compound, space group, functional, result
monoclinic Pu₂KF₈, #12, r²SCAN+U, mean Bader atomic volume of potassium 19.3 Å³; mean Bader atomic volume of plutonium 16.0 Å³; mean Bader atomic volume of fluorine 14.4 Å³
monoclinic Ga₃AgHf₂, #8, r2SCAN meta-GGA, mean Bader atomic volume of hafnium 15.8 Å³; mean Bader atomic volume of silver 19.7 Å³; mean Bader atomic volume of gallium 17.8 Å³
triclinic C₃₆H₃₄N₂NiO₆, #2, r²SCAN+rVV10, mean Bader atomic volume of nitrogen 11.3 Å³; mean Bader atomic volume of hydrogen 6.5 Å³; mean Bader atomic volume of nickel 9.9 Å³; mean Bader atomic volume of carbon 10.3 Å³; mean Bader atomic volume of oxygen 15.7 Å³
tetragonal InPd₁₅Sc₄, #123, r2SCAN meta-GGA, mean Bader atomic volume of scandium 9.9 Å³; mean Bader atomic volume of palladium 17.4 Å³; mean Bader atomic volume of indium 14.7 Å³
monoclinic NaRb₂Br₃, #15, r²SCAN+rVV10, mean Bader atomic volume of rubidium 28.7 Å³; mean Bader atomic volume of sodium 10.9 Å³; mean Bader atomic volume of bromine 47.5 Å³
Ba2Cm(BO3)2Cl, P21/m, r2SCAN meta-GGA, mean Bader atomic volume of barium 25.5 Å³; average QTAIM atomic volume of Cm 17.0 Å³; mean Bader atomic volume of boron 1.7 Å³; mean Bader atomic volume of oxygen 15.9 Å³; mean Bader atomic volume of chlorine 33.3 Å³
Mn6O11F, Cm, r²SCAN+U, mean Bader atomic volume of manganese 6.8 Å³; mean Bader atomic volume of oxygen 11.0 Å³; mean Bader atomic volume of fluorine 10.3 Å³
V3CrC, C2/m, r2SCAN meta-GGA, mean Bader atomic volume of vanadium 10.8 Å³; mean Bader atomic volume of chromium 14.8 Å³; mean Bader atomic volume of carbon 10.7 Å³
BaSr4Ca8, C2/m, r2SCAN meta-GGA, mean Bader atomic volume of barium 45.0 Å³; mean Bader atomic volume of strontium 35.1 Å³; mean Bader atomic volume of calcium 56.0 Å³
orthorhombic InCo₂NaF₈, #65, r²SCAN+U, mean Bader atomic volume of sodium 7.5 Å³; mean Bader atomic volume of cobalt 9.6 Å³; mean Bader atomic volume of indium 11.2 Å³; mean Bader atomic volume of fluorine 14.5 Å³
orthorhombic PbSbO₂At, #63, r2SCAN meta-GGA, mean Bader atomic volume of lead 23.4 Å³; mean Bader atomic volume of antimony 20.0 Å³; mean Bader atomic volume of oxygen 14.0 Å³; mean Bader atomic volume of astatine 43.7 Å³
LiTl3Zr3S8, R-3m, r2SCAN meta-GGA, mean Bader atomic volume of lithium 3.7 Å³; mean Bader atomic volume of thallium 29.3 Å³; mean Bader atomic volume of zirconium 12.6 Å³; mean Bader atomic volume of sulfur 28.9 Å³
tetragonal CuAg₂SiSe₄, #82, r2SCAN meta-GGA, mean Bader atomic volume of silver 22.7 Å³; mean Bader atomic volume of copper 14.9 Å³; mean Bader atomic volume of silicon 9.2 Å³; mean Bader atomic volume of selenium 29.4 Å³
orthorhombic Ga₄Cu₂YCa, #38, r2SCAN meta-GGA, mean Bader atomic volume of calcium 13.1 Å³; mean Bader atomic volume of yttrium 15.8 Å³; mean Bader atomic volume of copper 17.0 Å³; mean Bader atomic volume of gallium 19.8 Å³
tetragonal CuFeHf₄, #123, r2SCAN meta-GGA, mean Bader atomic volume of hafnium 18.0 Å³; mean Bader atomic volume of iron 18.0 Å³; mean Bader atomic volume of copper 18.7 Å³
monoclinic GaSr₂SiP, #11, r²SCAN+rVV10, mean Bader atomic volume of strontium 20.9 Å³; mean Bader atomic volume of gallium 23.0 Å³; mean Bader atomic volume of silicon 40.1 Å³; mean Bader atomic volume of phosphorus 34.0 Å³